r2SCAN run on GdZnPO(11-20) (space group R-3m), film thickness 3.9 Å finished: electron affinity = 2.77 eV
BLYP run on Si2C(110) (space group I4_1/amd), film thickness 4.6 Å finished: electron affinity = 4.87 eV
HSE06 run on LiCN4H2O, sheet finished: electron affinity = 0.76 eV
HSE06 run on YGaI4 (space group C2/m), sheet, layer count 1 finished: electron affinity = 3.64 eV
PBEsol run on AgBiSTe(100) (space group P4/nmm), film thickness 4.7 Å finished: electron affinity = 4.31 eV
r2SCAN run on RbVO3(010) (space group Pbcm), film thickness 11.3 Å finished: electron affinity = 3.21 eV
PBEsol run on Rb2SrSn2Se4(010) (space group C2/m), film thickness 8.4 Å finished: electron affinity = 2.76 eV
LDA run on NaO(010) (space group Immm), film thickness 19.4 Å finished: electron affinity = 2.61 eV
HSE06 run on ZnIn2SnSb4(100) (space group I-42m), film thickness 6.4 Å finished: electron affinity = 4.57 eV
TASK run on CdS (space group Pmmn), (010) surface, 12.7 Å film finished: electron affinity = 3.28 eV [experiment: CdS (P63mc): electron affinity 4.5 eV (n-type)]
HSE06 run on B4P2AsSb(11-20) (space group R3m), film thickness 8.4 Å finished: electron affinity = 4.53 eV
r2SCAN run on InSeO3F (space group P-1), (001) surface, 6.5 Å film finished: electron affinity = 3.34 eV
PBEsol run on Ba4SiCl4(010) (space group C2/m), film thickness 9.3 Å finished: electron affinity = 1.91 eV
HISS+SOC run on Be2ZnTe3(010) (space group Cc), film thickness 6.1 Å finished: electron affinity = 3.63 eV
N12-SX run on NaBaAgSnSe4 (space group I-4), (100) surface, 14.8 Å film finished: electron affinity = 3.74 eV
PBEsol run on YCuS2(001) (space group P2_12_12_1), film thickness 6.2 Å finished: electron affinity = 4.02 eV